Computed values

ThSnPo in P4/nmm
functional: HSE
theoretical electronic band gap: 0.0 eV

BiSeBr in Pnma, Po on Bi's site
functional: the study of a defect in HSE06 (with r2SCAN+rVV10's lattice and size correction)
EA − E_VBM of the defect (HSE06): 1.78 eV
HSE06 trap depth of the deepest defect level, relative to the nearest band edge: 0.43 eV
HSE06 donor transition level of the dopant below the conduction-band minimum: 0.43 eV

monoclinic GaLaSe2 in Pm
functional: r²SCAN
r2SCAN electronic dielectric constant: 12.31

orthorhombic AgY2KS4 in Cmcm
functional: r2SCAN+rVV10
formation energy per atom: -1.9 eV/atom

hexagonal HfBaSi3O9 in P-6c2, neutral V_Si, Si-rich
functional: r2SCAN0
formation energy: 14.0 eV

rhombohedral Sn2PdLi in R3m
functional: r2SCAN+rVV10
magnetization M: 0.0 μB per atom

Tl2Ge2Se5 in C2/c
functional: r2SCAN+rVV10
elastic shear modulus: 10 GPa
Young's modulus E: 27 GPa

orthorhombic Ta3GeN in Cmcm
functional: r2SCAN+rVV10
magnetization M: 0.0 μB per atom